The etch step (*Ge)3GeH + HF(g) + H2O(g) → (*Ge)3GeF + H2(g) + H2O(g) (HF replacing H, with H2O as the proton's relay) on hydrogen-terminated germanium (111) with one Ge-H bond per top-layer atom (computational cell spanning 1.25 nm² in the surface plane) was studied in HSE06-D3(BJ)//r2SCAN+rVV10 with a CCSD(T) cluster correction (remark: r2SCAN+rVV10 missed its lab check on barriers), where its activation barrier (from the adsorbed state) equals 1.91 eV, its transition-state energy (relative to the separated reactants) equals 1.36 eV and its reverse barrier (from the adsorbed products) equals 1.93 eV.
Within RPBE//rev-vdW-DF2, the reaction Ta(CH3)3Cl2* + H* → Ta(CH3)3Cl* + HCl* on Si-terminated TaSi2(10-12) is found to have an activation barrier from the separately adsorbed reactants of 1.15 eV.
Within DFT-HSE06, the vacancy-C pair (V_Si–C_Si) in Si (silicon) (charge +1, spin 1/2, about C3v symmetry, nucleus: Si with 4 Si at 2.35 to 2.36 Å, 4.06 Å from the atom with the most spin, mean of 3 alike) (remark: sensitive to the k-mesh; the isotropic part lacks core polarization) is found to have an isotropic ²⁹Si hyperfine coupling a of 4.47 MHz and an axial ²⁹Si hyperfine coupling b (A∥ = a + 2b) of -0.44 MHz.
dissociative ionization of gaseous AlH2(OH2) to AlH2⁺ + H2O + 2e⁻ by electron impact was studied in CCSD(T)//ωB97X-D3(BJ) (remark: not checked against measurements), where its thermochemical threshold energy at 0 K equals 7.72 eV.
AlMe2Cl adsorbed on hydroxylated tetragonal SrTiO3(001), SrO-ended, with 3.3 OH that bridge two Sr and 3.3 lattice OH per nm² (coverage 0.83 × 10¹⁴ cm⁻², molecular state) was studied in r2SCAN+rVV10 (remark: partly dissociated, with a bond stretched by over 18%; the real surface's reconstruction is left out; the surface is metastable, as it has a lower form), where its shortest bond from adsorbate Cl to surface Sr equals 3.13 Å, its shortest bond from adsorbate Al to surface O equals 1.80 Å, its largest change in Al-Cl bond length on adsorption equals 0.382 Å, its largest change in Al-C bond length on adsorption equals 0.083 Å and its largest change in C-H bond length on adsorption equals 0.011 Å.
The reaction I(g) → I(surface) on I-adsorbed Pt(111) (θ = 3.7 I/nm², initially adsorbate-free surface) (simulation cell with a 0.80 nm² cross-section parallel to the surface) was studied in r2SCAN+rVV10 (remark: this method missed its lab check; r2SCAN+rVV10's magnetism here may be an artefact), where its mean reaction energy (from zero up to this coverage) equals -2.98 eV.
Within r2SCAN+rVV10, wurtzite Al0.75Sc0.25N alloyed with Ca and Zr at 2.08% and 2.08% of the cation sites, respectively (stress-free, Al34Sc12ZrCaN48 SQS supercell, one configuration) is found to have a mean Born effective charge of Al (perpendicular to c) of 2.62 e, a mean Born effective charge of Al (along c) of 2.72 e, a mean Born effective charge of Sc (perpendicular to c) of 3.00 e, a mean Born effective charge of Sc (along c) of 3.28 e, a mean Born effective charge of Ca (perpendicular to c) of 2.17 e and a mean Born effective charge of Ca (along c) of 2.17 e.
Hf0.5Zr0.5O2 in the tetragonal P42/nmc phase with 9.38% yttrium and 9.38% phosphorus substitution on the cation sublattice (stress-free, Hf13Zr13Y3P3O64 SQS supercell, one configuration) was studied in DFT-PBEsol (remark: the same calculation in r2SCAN+rVV10 missed its lab check; the tetragonal cell is distorted, and is tetragonal only on average), where its mean static permittivity (at fixed strain) equals 34.9, its lowest principal static permittivity (at fixed strain) equals 24.9, its middle principal static permittivity (at fixed strain) equals 32.1 and its highest principal static permittivity (at fixed strain) equals 47.6.
Sc_Ga at the 180° domain wall parallel to (21-30) in hexagonal wurtzite GaN (IDB*, kink density 1 per 2.5 cells, wall displacement via kink migration, charge 0, wall coverage one defect per 87 Å²) was studied in PBEsol on r2SCAN+rVV10 geometries (remark: not checked against measurements), where its binding energy to the wall (positive if they attract) equals 0.129 eV and its size of its energy difference between the two domains equals 0.000 eV.
Within DFT-HSE06, a Re-for-Hf substitution (Re_Hf) in baddeleyite-type hafnium oxide (lowest-energy configuration for each charge state) (remark: the supercell may bias an open shell's anisotropy; not checked against measurements) is found to have a transition level above the valence band top at a hydrostatic volume change of -1.5% (+1/0) of 3.056 eV, a transition level above the valence band top at a hydrostatic volume change of +1.5% (+1/0) of 2.866 eV, a transition level above the valence band top at -2% biaxial strain in the (001) plane (+1/0) of 3.067 eV, a transition level above the valence band top at +2% biaxial strain in the (001) plane (+1/0) of 2.906 eV, a transition level above the valence band top at -1% strain under uniaxial stress along [100] (+1/0) of 3.014 eV and a transition level above the valence band top at +1% strain under uniaxial stress along [100] (+1/0) of 2.893 eV.
Mg-doped zincblende Al0.67Sc0.33N (18.8% cation substitution) with charge-compensating vacancies on 6.25% of the N sites (stress-free, Al23Sc16Mg9N45 SQS supercell, one configuration) was studied in DFT (LDA) (remark: the same calculation in HSE06 missed its lab check), where its calculated band gap (counting any defect levels) equals 1.21 eV.
Within ωB97M-V//ωB97X-D3(BJ), gaseous Ru(CO)3(thf)⁺ (cation of: tricarbonyl(tetrahydrofuran)ruthenium) is found to have a ground-state spin multiplicity of 2.
the reaction RuH2(PF3)4* → RuH2(PF3)3* + PF3* on Ru(0001) precovered with 5.7 CO per nm² (1.59 nm² cell) was studied in r2SCAN+rVV10//rev-vdW-DF2 (remark: this method puts whole depositions too far uphill; it may split as it lands), where its reaction energy (each species adsorbed separately) equals -1.61 eV.
germanium-doped zinc blende Al0.67Sc0.33N, 18.8% of cation sites, with vacancy compensation on 6.25% of cation sites (stress-free, Al20Sc16Ge9N48 SQS supercell, one configuration) was studied in r2SCAN+rVV10, where its mean Bader charge of Sc equals 1.88 e, its mean Bader charge of Al equals 2.49 e, its mean Bader charge of Ge equals 2.00 e and its mean Bader charge of N equals -2.04 e.
Within DFT-PBEsol, a (110) superlattice of rutile TiO2 and ZrO2 (1 and 3 cation planes in turn, stress-free, space group Pm, the ideal rutile cell's axes a ≤ b, single domain at 0 K and fixed strain) (remark: the same calculation in r2SCAN+rVV10 missed its lab check; the cell is polar, so this may be a frozen ferroelectric's response; undoped rutile TiO2 comes out much too soft) is found to have a lowest principal static permittivity of 33.4, a middle principal static permittivity of 36.8 and a highest principal static permittivity of 43.3.
cubic rocksalt (B1) Al0.83Sc0.17N with 12.5% gadolinium substitution on the cation sublattice (stress-free, Al34Sc8Gd6N48 SQS supercell, one configuration) was studied in DFT-r2SCAN (remark: the same calculation in r2SCAN+rVV10 missed its lab check), where its energy relative to the wurtzite phase equals 302.7 meV per formula unit.